Simulation summary

InZnAgTi (space group P4mm, #99) by PBEsol -> mean atomic volume 16.9 A^3/atom
ZnCd₄Se₃STe (space group C2, #5) by Stillinger-Weber (force field) -> mean atomic volume 27.1 A^3/atom
Hf₂Co₄Si₃Ge (space group Amm2, #38) by N12 -> mean atomic volume 13.2 A^3/atom
ZnMg₃N (space group Pm-3m, #221) by HSE12s -> mean atomic volume 15.5 A^3/atom
Cd₂SeTe (space group I-42d, #122) by PBEsol -> mean atomic volume 31.1 A^3/atom
Ba₄SnGeBi₄ (space group Cm, #8) by r2SCAN -> mean atomic volume 38.8 A^3/atom
CaZn2Al2 (space group I4/mmm) by LDA -> mean atomic volume 18.0 A^3/atom
Ir₂MnHf (space group Fm-3m, #225) by PBEsol -> mean atomic volume 15.5 A^3/atom
AlAgSe₂O₈ (space group C2/m, #12) by PBEsol -> mean atomic volume 13.1 A^3/atom
Hg₄Si₃GeS₄ (space group Cm, #8) by r2SCAN -> mean atomic volume 24.1 A^3/atom
Pt₂K₄Te₃Se (space group Cm, #8) by MS-PBEl -> mean atomic volume 32.8 A^3/atom
ZnRh₂Y₂ (space group Immm, #71) by PBEsol -> mean atomic volume 19.3 A^3/atom
Sn5GeN8 (space group R-3m) by r2SCAN -> mean atomic volume 12.7 A^3/atom
HfS₂ (space group Cmc2₁, #36) by PET-OMAD-S+D3(BJ) (machine-learned potential) -> mean atomic volume 20.5 A^3/atom
Au₄Cd₂Mg₂Ba₃ (space group Imm2, #44) by SevenNet-0 (machine-learned potential) -> mean atomic volume 28.2 A^3/atom
MoLaN₂ (space group P4/mmm, #123) by SOGGA -> mean atomic volume 13.8 A^3/atom
GaAl₂Li₃O₆ (space group Cm, #8) by r2SCAN -> mean atomic volume 10.2 A^3/atom
Bi₄STe₂Se₃ (space group Cm, #8) by rev-vdW-DF2 -> mean atomic volume 30.4 A^3/atom
Ga₃PtRu₂ (space group Cmmm, #65) by MACE-MPA-0 (machine-learned potential) -> mean atomic volume 14.2 A^3/atom
Zn₃Hg₂CdTe₆ (space group P31m, #157) by HSE06 -> mean atomic volume 32.1 A^3/atom
Ti₂NbC₃ (space group P-3m1, #164) by PBEsol -> mean atomic volume 10.3 A^3/atom
Mo₂VTaO₁₁ (space group R3m, #160) by HSE06+D3 -> mean atomic volume 14.7 A^3/atom
BaPtS6 (space group P-1) by PET-OMat-S+D3(BJ) (machine-learned potential) -> mean atomic volume 29.0 A^3/atom
GaCaBa (space group P4/nmm, #129) by r2SCAN -> mean atomic volume 36.5 A^3/atom
InCr₂Cl₆ (space group P-31m, #162) by PBEsol -> mean atomic volume 25.4 A^3/atom
Hf2FePdSb2 (space group I-42d) by PBEsol -> mean atomic volume 19.4 A^3/atom
In3Ga (space group Fmmm) by MACE-MPA-0 (machine-learned potential) -> mean atomic volume 25.1 A^3/atom
PtCo₂W (space group I-4m2, #119) by SevenNet-l3i5 (machine-learned potential) -> mean atomic volume 13.0 A^3/atom
SnTiHfSe₂S₄ (space group Cm, #8) by HSE06+D3 -> mean atomic volume 23.2 A^3/atom
Cu₄Sc₂Lu₂O₄Se₃S (space group I4mm, #107) by SevenNet-0 (machine-learned potential) -> mean atomic volume 15.0 A^3/atom
Al₃InPAs₃ (space group R3m, #160) by r2SCAN -> mean atomic volume 23.6 A^3/atom
GaZn₃Mo₂Ta₄ (space group Amm2, #38) by PBEsol -> mean atomic volume 15.5 A^3/atom